{"compound": "Ba2MoTcO6", "space_group": "Fm-3m", "system": "double counting: following, bands: r2scan, kelvin: 600", "method": "r²SCAN+DMFT at 600 K, paramagnetic", "E_g (DMFT, paramagnetic) [eV]": 0.0, "long-time local moment from DMFT [μ_B]": 1.70, "instantaneous on-site magnetic moment m_inst (DMFT) [μ_B]": 2.31}
{"compound": "Al3C2", "space_group": "P-3", "method": "DFT (r2SCAN)", "total magnetic moment per atom [μB/atom]": 0.0}
{"compound": "La2FeIrO6", "space_group": "P21/c", "method": "r²SCAN+U", "calculated density [g/cm^3]": 8.29, "energy above the lowest-energy combination of other phases [meV/atom]": 30}
{"compound": "ordered Sr0.5Ca0.5SiF6", "space_group": "R-3m", "system": "gap: G0W0, wavelength: 157, thickness: 500", "method": "DFT (r2SCAN)", "theoretical E_P at the smallest direct gap [eV]": 0.00}
{"compound": "SbF3 (antimony trifluoride)", "space_group": "P4/nmm", "system": "no spin", "method": "r²SCAN+rVV10", "formation energy per atom [eV atom⁻¹]": -2.4, "observed": "SbF3 (orthorhombic, Ama2): formation enthalpy = -915.5 kJ/mol (298 K)"}
{"compound": "Mn2Fe3Ge", "space_group": "P4332", "method": "DFT (r2SCAN)", "remark": "the magnetic order is undecided", "total magnetic moment per atom [μB/atom]": 2.5}
{"compound": "CoNb8Si2Te8", "space_group": "C2", "system": "double counting: fixed, bands: pbesol, kelvin: 600", "method": "PBEsol+DMFT at 600 K with a fixed double counting, paramagnetic", "E_g (DMFT, paramagnetic) [eV]": 0.0, "largest long-lived local moment along one axis in paramagnetic DMFT [μ_B]": 1.65, "largest unscreened (instantaneous) local moment along one axis within DMFT [μ_B]": 1.83}
{"compound": "Cu2NiTeO5", "space_group": "P-1", "method": "r²SCAN+U", "volume per atom [Å³ per atom]": 12}
{"compound": "Ti3MnFe4Co4AlSi3", "space_group": "R3m", "method": "DFT (r2SCAN)", "maximum atomic magnetic moment μ_max [μ_B]": 3.16, "spontaneous magnetization [T]": 0.38, "abs((N_↑ − N_↓)/(N_↑ + N_↓)) at E_F [%]": 98}
{"compound": "Tl2Sn2S3", "space_group": "C2/c", "system": "(110) facet", "method": "r²SCAN+rVV10", "ionization potential (IP) [eV]": 4.6}
{"compound": "LiVTe2", "space_group": "C2/m", "method": "DFT (r2SCAN)", "calculated density [g/cm^3]": 5.54, "energy above the lowest-energy combination of other phases [meV/atom]": 23, "atomisation energy per atom [eV atom⁻¹]": 3.48, "DOS at E_F [per eV per atom]": 0.31}
{"compound": "RbSmGaH7", "space_group": "P2/c", "method": "DFT (r2SCAN)", "remark": "4f moments left out", "total magnetic moment per atom [μB/atom]": 0.0}
{"compound": "Y2Sc2ZrP3", "space_group": "Pnma", "method": "r²SCAN+rVV10", "maximum atomic magnetic moment μ_max [μ_B]": 0.30, "spontaneous magnetization [T]": 0.00, "abs((N_↑ − N_↓)/(N_↑ + N_↓)) at E_F [%]": 0.00, "energy advantage of parallel spin alignment over the best alternative arrangement [meV per magnetic atom]": -9}
{"compound": "Rh3V2O10", "space_group": "P-421m", "system": "double counting: following, bands: pbesol, kelvin: 600", "method": "PBEsol+DMFT at 600 K", "relative DMFT spectral weight of the magnetic ions at the poorer gap edge (taken as 0 for no gap or a gap set by a wide band) [%]": 0.00}
{"compound": "La2MnN2", "space_group": "I4/mmm", "method": "DFT (r2SCAN)", "bulk elastic modulus [GPa]": 106}
{"compound": "Pd8Sb", "space_group": "I4/mmm", "method": "DFT (r2SCAN)", "bulk elastic modulus [GPa]": 177}